First-principles data

- hydroxylated α-Al2O3(0001), with 15.3 bridging OH per nm², surface O atom (bonded to H and 2 Al, and to Hf of the adsorbate; donating 2 H bonds to O; level with the adsorbate-free surface's top heavy atom; one of 3 alike) beside intact adsorbed HfF4, coverage 0.73 per nm²: r2SCAN ΔSCF on r2SCAN+rVV10 geometries (remark: its lab check passed, but had no case like this) core-level O 1s binding energy (from the vacuum level of the adsorbate-free surface, calibrated to one measured line) 535.95 eV, core-level O 1s binding-energy shift (relative to the substrate's own line) 1.71 eV, initial-state part of the O 1s shift (relative to the substrate's own line) 1.10 eV, final-state (screening) part of the O 1s shift (relative to the substrate's own line) 0.61 eV
- Si, vanadium interstitial, charge 0, spin 5/2, about Td symmetry, nucleus: Si with 4 Si at 2.35 to 2.36 Å, 8.18 Å from the atom with the most spin, mean of 12 alike: HSE06 (remark: the ground state is unsure; the isotropic part lacks core polarization) principal ²⁹Si hyperfine value (smallest in size) -1.14 MHz, principal ²⁹Si hyperfine value (middle in size) -1.16 MHz, principal ²⁹Si hyperfine value (largest in size) -1.40 MHz
- (2×1) phase of Cl-covered Si(001), reaction PH3(g) + Cl* → PH2* + HCl(g) (exchange with a surface group; the two bonds swap partners) at a surface Ge atom next to Si, 2.36 nm² cell: ωB97M-V//r2SCAN+rVV10 with a CCSD(T) cluster correction (remark: not checked against measurements) adsorption energy before reaction (negative if bound) -0.15 eV, reaction energy (from the separated reactants to the separated products) 0.10 eV, reaction energy (from the separated reactants to the adsorbed products, before desorption) 0.37 eV
- cubic CdS [F$\bar{4}$3m], 1/2[1$\bar{1}$0](111) slip, in the shuffle set: HSE06 on r2SCAN geometries (remark: not checked against measurements) unstable stacking fault energy (relaxed only along the normal) 597 mJ/m²
- (110)-stacked superlattice of perovskite-structured SrTiO$_{3}$ and LaAlO$_{3}$, 3 and 1 cation planes in turn, stress-free, space group Pmma, pseudocubic axes a ≤ b, single domain at 0 K and fixed strain: r2SCAN+rVV10 with PBEsol's Born charges and ε∞ (remark: this method missed its lab check; omits the quantum motion that keeps real SrTiO3 non-polar) lowest principal static permittivity 71.4, middle principal static permittivity 91.2, highest principal static permittivity 153
- the gas-phase dissociative ionization e⁻ + InMe(vinyl) → In(vinyl) + CH3⁺ + 2 e⁻: r2SCAN-D4//ωB97X-D3(BJ) (remark: not checked against measurements) thermochemical threshold energy at 0 K 11.19 eV
- indium zinc oxide (amorphous, 1 In per 1 Zn), Zn atom (bonded to 4 O; 2.92 Å from the defect) at interstitial H (charge -1; as H on metal; nearest metals In at 1.8 Å, Zn at 2.3 Å, Zn at 2.7 Å, Zn at 2.9 Å and Zn at 3.0 Å): HSE06 on r2SCAN geometries (remark: such values missed their lab check; a learned potential made the glass; usually not the lowest form at this charge; includes a lasting rearrangement of the glass) quadrupole coupling C_Q of ⁶⁷Zn 25.9 MHz
- gaseous BBr2I⁺, doublet, cation of: dibromoiodoborane: ωB97X-D3(BJ) highest Hirshfeld spin population on one Br atom 0.26, Hirshfeld spin population on the I atom 0.73
- gaseous ZnEt(thf), name: ethyl(tetrahydrofuran)zinc: ωB97M-V//ωB97X-D3(BJ) (remark: not checked against measurements) adiabatic electron affinity (the anion is in loosely held pieces) 0.83 eV
- Br adatom on free-standing monolayer h-BN: HSE06 most stable charge with Fermi level in mid gap -1 e, highest stable charge 0.00 e, lowest stable charge -1 e
- bare NiAl(110), surface Ni atom (bonded to 6 Al and 4 Ni, and to Si of the adsorbate; 0.2 Å below the adsorbate-free surface's top heavy atom) beside intact adsorbed Si(OEt)4, coverage 1.08 per nm²: r2SCAN on r2SCAN+rVV10 geometries (remark: partly dissociated, with a bond stretched by over 18%) Bader charge of Ni (ground state) -2.02 e, Bader charge of Ni (with the core hole, counting its charge) -1.25 e
- gaseous ZnEt(OSiH3), name: ethyl(siloxo)zinc: ωB97M-V//ωB97X-D3(BJ) change in the cation's energy on relaxing from the neutral's geometry -0.62 eV
- the reaction H2O* + I* → HI* + OH* on Co(0001): r2SCAN+rVV10//rev-vdW-DF2 (remark: the same calculation in rev-vdW-DF2 missed its lab check) activation barrier from the separately adsorbed reactants 1.58 eV
- gas-phase reaction SnH3(NCO) → SnH3 + NCO: a collision-limit estimate on PBE0-D3(BJ) (remark: not checked against measurements) log10 of an upper bound on the high-pressure rate constant in s⁻¹ (200 °C) -23.8, log10 of an upper bound on the high-pressure rate constant in s⁻¹ (300 °C) -16.6, log10 of an upper bound on the high-pressure rate constant in s⁻¹ (400 °C) -11.6
- the reaction CH3OH* → CH3* + OH* on Si-terminated hexagonal MoSi2(10-11): rev-vdW-DF2 (remark: not checked against measurements) reaction energy (each species adsorbed separately) -1.72 eV
- SiF3N(CH3)2 adsorbed on Si-terminated C54-TiSi2(111): rev-vdW-DF2 zero-point energy change on adsorption 0.02 eV, net Bader charge on the adsorbate -0.01 e, work function change on adsorption (one adsorbate per 1.36 nm²) -0.30 eV, highest harmonic wavenumber of the adsorbate 3021 cm-1
- F at the (11-21)[1-100] symmetric tilt grain boundary in hcp Ru, substituting for Ru, 2.39 solute atoms per nm²: LAK + Landauer transport (remark: the same calculation in r2SCAN missed its lab check on pure metals' clean boundaries; the solute changed the boundary's structure) specific resistance added to the clean boundary's 0.205 fΩ m², specific resistance 0.603 fΩ m², mean electron reflection probability 48.7 %, Landauer conductance per area 0.8063 ×10¹⁵ S/m²
- solid Hf(C8H13O3)4 (C8H13O3 has SMILES CC([O-])=CC(=O)OC(C)(C)C), molecular crystal, space group I41/a, 2 formula units per primitive cell, hypothetical packing copied from the Zr analogue: rev-vdW-DF2 mean Hf-O bond length 2.181 Å, shortest intermolecular O-H contact 2.56 Å, shortest intermolecular H-H contact 2.31 Å, shortest intermolecular C-H contact 2.89 Å
- (100)-oriented Cu$_{2}$O carrying 5.6 OH/nm² in bridge sites (simulating copper's native oxide) relative to an amorphous SiO$_{2}$ substrate carrying 4.1 OH/nm², initial uptake of dicarbonyl(cyclopentadienyl)(ethyl)ruthenium with no inhibitor, precursor at 10 Pa: transition-state theory on HSE06-D3(BJ)//r2SCAN+rVV10 (no better than guessing on published processes) (remark: r2SCAN+rVV10 missed its lab check on sticking probabilities; first steps on ideal surfaces, not a film's selectivity; one patch of a glass that a learned potential made; the limits are for a further step that takes 1 s or no time; the slab has a lower form; this approach missed its lab check on selectivity; uptake on SiO2 is rough; uptake on oxidised Cu may be too high) lower limit of log10 of the uptake rate on oxidised Cu over that on SiO2 (350 °C) -5.6, upper limit of log10 of the uptake rate on oxidised Cu over that on SiO2 (350 °C) -3.4
- Si$_{0.5}$Ge$_{0.5}$(001)/SiO$_{2}$ heterostructure with the Si$_{0.5}$Ge$_{0.5}$ epitaxially strained to Si, O atom (bonded to 2 Si at 1.61 to 1.68 Å with an angle of 134°; 3.3 Å from the defect's centre; 0.8 Å into the amorphous SiO2 from the interface) at a Si dangling bond (backed by two Si and one Ge) (charge -1; 0.5 Å into the Si0.5Ge0.5 from the interface) in a stack: PBEsol ΔSCF on HSE06 geometries (remark: atoms' shifts narrowly missed their lab check; one small model of the interface; the alloy is an ordered stand-in) core-level O 1s binding-energy shift (relative to the same atom without the defect) -0.45 eV, initial-state part of the O 1s shift (relative to the same atom without the defect) -0.46 eV, final-state (screening) part of the O 1s shift (relative to the same atom without the defect) 0.01 eV
- amorphous InGaZnO4 of low density (4.75 g/cm³), Zn atom (bonded to 4 O; 3.36 Å from the defect) at an O vacancy holding one H (charge +1; as H on metal; the missing O was bonded to 1 In and 3 Zn; nearest metals Zn at 1.9 Å, In at 1.9 Å, Zn at 2.0 Å, Zn at 3.1 Å and Zn at 3.2 Å): HSE06 on r2SCAN geometries (remark: such values missed their lab check; a learned potential made the glass) quadrupole coupling C_Q of ⁶⁷Zn -23.6 MHz
- hexagonal Re [P6$_{3}$/mmc], vacancy-mediated W diffusion, on Re's site, paired with a vacancy of Re: RPBE on r2SCAN geometries (remark: the same calculation in r2SCAN missed its lab check on differences between solutes) activation energy of diffusion with equilibrium vacancies 4.65 eV, activation energy of diffusion at a fixed vacancy concentration 1.52 eV
- amorphous mixed oxide of indium, gallium and zinc in the atomic proportions 1:4:1, Ga atom (bonded to 4 O; 2.92 Å from the defect) at an O vacancy (charge +2; the missing O was bonded to 1 In and 2 Ga; nearest metals Ga at 2.4 Å, In at 2.5 Å, Ga at 2.9 Å, Ga at 2.9 Å and Ga at 3.3 Å): HSE06 on r2SCAN geometries (remark: such values missed their lab check; a learned potential made the glass) quadrupole coupling C_Q of ⁷¹Ga 56.2 MHz
- InN, point defect $\mathrm{As_{In}}$, charge +2: PBEsol (remark: the host's gap nearly or wholly closes in this functional) on-site force constant of As (softest direction) 25.1 eV/Å², on-site force constant of As (intermediate direction) 25.5 eV/Å², on-site force constant of As (stiffest direction) 25.5 eV/Å²
- the gas-phase reaction Sn(OtBu)4 → Sn(OH)(OtBu)3 + Me2C=CH2: ωB97M(2)//PBE0-D3(BJ) (remark: not checked against measurements) activation enthalpy at 298 K (one step) 235.3 kJ/mol
- amorphous In-Ga-Zn oxide (In:Ga:Zn = 4:1:1), In atom (with a share of the trapped electrons; neighbours O at 2.04, 2.14, 2.17 and 2.21 Å; nearest metal In at 3.14 Å; 1.96 Å from the defect) at an O vacancy (charge 0; the missing O was bonded to 4 In; nearest metals In at 1.6 Å, In at 2.0 Å, In at 2.2 Å, In at 2.6 Å and Ga at 3.7 Å): r2SCAN (remark: not checked against measurements; a learned potential made the glass; it may ionize in a larger cell; with the core hole its sign may differ) initial-state In 1s binding-energy shift (relative to its element's mean in the defect-free film) 0.30 eV, initial-state In 1s binding-energy shift (relative to the same atom without the defect) 0.59 eV
- amorphous mixed oxide of indium, gallium and zinc in the atomic proportions 1:2:1, O atom (bonded to 1 In, 1 Ga and 1 Zn at 1.87 to 2.20 Å), defect-free, quenched sample 1: HSE06 on r2SCAN geometries (remark: such values missed their lab check; a learned potential made the glass) quadrupole coupling C_Q of ¹⁷O 4.74 MHz
- Y-substituted HfO$_{2}$ in the monoclinic P21/c structure (12.5% of cation sites, filled layer by layer in adjacent planes normal to the polar phase's c axis) with charge-balancing vacancies on 3.12% of the O sublattice, stress-free, Hf28Y4O62 cell: r2SCAN+rVV10 effective coordination number of Y 6.4, mean bond length of Y 2.261 Å, effective coordination number of Hf 6.5, mean bond length of Hf 2.123 Å, effective coordination number of O 3.4, mean bond length of O 2.136 Å
- gas-phase reaction AlMe(OH)2 → Al(OH)2 + Me: a collision-limit estimate on ωB97M(2)//PBE0-D3(BJ) (remark: not checked against measurements) log10 of an upper bound on the high-pressure rate constant in s⁻¹ (200 °C) -21.5, log10 of an upper bound on the high-pressure rate constant in s⁻¹ (300 °C) -14.7, log10 of an upper bound on the high-pressure rate constant in s⁻¹ (400 °C) -9.9
- vacancy-compensated antipolar Pbca-ZrO$_{2}$ (6.25 cation% Y, 3.12 cation% Si, 1.56% of O sites vacant), stress-free, one quasi-random Zr29Y2SiO63 cell: r2SCAN (remark: not checked against measurements) shortest edge of the pseudocubic cell 5.070 Å, middle edge of the pseudocubic cell 5.120 Å, longest edge of the pseudocubic cell 5.265 Å
- gaseous SnCl3(OSiH3), name: trichloro(siloxo)tin: ωB97X-D3(BJ) zero-point energy 0.916 eV
- amorphous SiO$_{2}$ with 4.1 OH per 100 Å² of surface, tricarbonyl(trimethylenemethane)ruthenium adsorbed on a full inhibitor layer of (3-aminopropyl)triethoxysilane (bound by APTES + H* → SiC7H18NO2* + C2H6O; 1.4 per nm²), less one molecule per cell,, 1.45 nm² cell: transition-state theory on rev-vdW-DF2//r2SCAN+rVV10 (remark: not checked against measurements; one patch of a glass that a learned potential made; the slab has a lower form; with estimated vibrations) Arrhenius activation energy of molecular desorption (250 °C) 0.59 eV, log10 of the rate constant of molecular desorption in s⁻¹ (150 °C) 10.5, log10 of the rate constant of molecular desorption in s⁻¹ (250 °C) 11.8, log10 of the rate constant of molecular desorption in s⁻¹ (350 °C) 12.7